First-principles data

| Formula | Space group | Case | expt. | Method | Remark | Result |
|---|---|---|---|---|---|---|
| ilmenite-type ZnTiO₃ | - | substitutional vanadium on the zinc site, dopant: V, 12.5% | undoped ZnTiO3 (R-3): band gap 3.1 eV | r2SCAN50 | doubtful | theoretical widest band gap in the vicinity of the Fermi level 5.811 eV |
| orthorhombic CoAsO₄ | No. 74 | substitutional molybdenum on the arsenic site, 1 in every 4 substituted | - | HSE06 | - | theoretical widest band gap in the vicinity of the Fermi level 2.346 eV; theoretical E_gap (HOMO-LUMO) 2.346 eV; total spin magnetic moment of the cell 1 Bohr magnetons; largest local spin magnetic moment μ_spin 0.599 Bohr magnetons |
| monoclinic K₂CdCl₄ | No. 12 | - | - | PBEsol | - | lowest optical phonon frequency at Γ (imaginary shown as negative) 63.82 cm-1 |
| tetragonal Rh₂Pd | No. 139 | (100) surface, 4.0 Å thick film | - | HSE06 | - | WF 4.4 eV |
| tetragonal LiAgAl₂S₄ | No. 82 | substitutional antimony on the sulfur site, 1 in every 16 substituted | - | r2SCAN+D3(BJ)-ATM | doubtful: it includes the strain energy of another functional's geometry | energy of substitution 3.5 eV |
| rhombohedral Pd₃Tl₂Se₂ | No. 166 | - | - | HSE06 | - | formation energy per atom -0.5 eV atom⁻¹ |
| V12Ir3Rh | Fm-3 | - | - | PBEsol | - | N(E) within ~0.4 eV of E_F 0.844 states/eV per atom; V₃Ir–V₃Rh mixing energy (Pm3̄n endmembers as reference) 0.130 meV/atom |
| perovskite YGaO₃ | No. 62 | - | - | r2SCAN+D3(BJ)-ATM | - | direction-averaged hole mass m_h (harmonic mean) 1.217 m_0 |
| CaAuF4 | I4/mcm | neutral Ca-on-Au antisite, 24-atom cell | - | PBEsol | doubtful: the average over energy may be far from the value at the Fermi level itself, and can even change the other way | N(E) within ~0.4 eV of E_F 0.329 states/eV per atom |
| triclinic Ba₂SiGeTe₆ | No. 1 | - | - | MS0 | - | formation energy per atom -0.8 eV atom⁻¹ |
| pyrite-type RuS2 | Pa-3 | (110) surface, 5.9 Å film | - | MACE-MPA-0 (machine-learned potential) | - | surface energy 1.7 J/m² |
| trigonal LaZn₂As₂ | No. 164 | (101̄1) surface, 9.7 Å thick film | - | WC | - | theoretical bandgap 0.0 eV |
| Rh6Al2B | Fm-3m | Cd substituting for Al, 1 in 8 | - | HSE06 | - | energy of substitution 2.3 eV |
| tetragonal MnCu₄S₅ | No. 82 | (100) surface, 8.1 Å thick film | - | r2SCAN | - | magnetic moment 0.1 Bohr magnetons per atom |
| rhombohedral CdO | No. 160 | - | - | r2SCAN | - | cell length a 3.618 angstrom; c lattice constant 25.87 angstrom |
| trigonal Ta₃Cr₈Ga | No. 156 | substitutional iron on the chromium site (site 2 of 4), 1 in every 24 substituted | - | r2SCAN | - | energy of substitution -0.1 eV |